formula & symmetry & case & method & remark & surface formation energy [J/m^2] \\
\hline
(211) tetragonal indium(II) selenide surface & I4/mmm & - & r2SCAN & - & 0.2 \\
(0001) PuNi3-type Ni3Y surface & - & - & r2SCAN & - & 1.6 \\
(100) defect chalcopyrite cadmium gallium telluride surface & I-4 & - & r2SCAN & - & 0.4 \\
(010) δ-Al3FeSi2 surface & Pbcn & spin-paired calculation & r2SCAN & - & 1.5 \\
(10-11) hexagonal Co3U2Si surface & P6_3/mmc & - & r2SCAN & - & 2.2 \\
(131) monoclinic Zr5HfN6 surface & C2/m & - & r2SCAN & - & 1.6 \\
(010) monoclinic MnNiAg2O4 surface & P2/m & - & r2SCAN+U & may be polar & 1.2 \\
(001) monoclinic Ta2Zr2C3 surface & C2/m & - & r2SCAN & - & 2.5 \\
(110) tetragonal SnAl4Sb2Te surface & I-42m & - & r2SCAN+rVV10 & - & 0.7 \\
(10-11) rhombohedral Nb2Sr3O8 surface & R-3m & - & r2SCAN+rVV10 & - & 0.8 \\
(113) orthorhombic calcium selenogallate surface & Fddd & - & r2SCAN & - & 0.4 \\
(21-34) rhombohedral BiLa3S6 surface & R-3 & - & r2SCAN+rVV10 & - & 0.7 \\
(001) orthorhombic GeBrF3 surface & Cmc2_1 & - & r2SCAN+rVV10 & may be polar & 0.1 \\
(012) orthorhombic Al2Ag10Ca surface & Fmmm & - & r2SCAN & - & 1.0 \\
Sr6YGa(BO3)6 & R-3 & (10-10) surface & r2SCAN & - & 1.1 \\
Ti5GeSi2 & Cmcm & (011) surface & r2SCAN & - & 2.1 \\
(0001) H-phase AlTi2C surface & - & - & PBEsol & - & 2.1 \\
(010) orthorhombic AlGaO3 surface & Pna2_1 & - & r2SCAN & - & 1.6 \\
(116) tetragonal Co2YB2 surface & I4/mmm & spin-paired calculation & r2SCAN & - & 2.3 \\
Na2Pt3Al9 & Cmcm & (001) surface & r2SCAN & - & 1.1 \\
(010) orthorhombic tetraphosphorus trisulfide surface & Pnma & - & r2SCAN+rVV10 & - & 0.1 \\
(110) cubic GaIn7As8 surface & F-43m & - & r2SCAN+rVV10 & - & 0.7 \\
(221) cubic tricopper germanide surface & Pm-3m & - & r2SCAN & - & 1.2 \\
CsBrF4 & Immm & (101) surface & r2SCAN+rVV10 & - & 0.3 \\